Simulation summary

HSE06@PBE gives monoclinic InGa2AlAs4 (Pm) (+0.8% axial strain in the [010] direction) a calculated minimum direct band gap of 1.256 eV.
DFT (r2SCAN) gives Zr2Mo5CrN8 (P2/m) an atomic volume of 10.3 A^3/atom.